Calculated properties

## clean (110) surface of tungsten, surface W atom (bonded to 10 W, and to 2 C and Ru of the adsorbate; level with the adsorbate-free surface's top heavy atom) beside the adsorbed product of the step Ru(dmbd)(CO)3 → Ru(dmbd)(CO)2* + CO* (dmbd = 2,3-dimethylbutadiene), θ = 0.88 nm⁻²
RPBE ΔSCF on r2SCAN+rVV10 geometries results
remark: its lab check passed, but had no case like this; the product may have lower forms
BE(W 4f7/2) relative to the Fermi edge with single-line experimental calibration: 31.23 eV
W 4f7/2 core-level shift with respect to the substrate line: -0.16 eV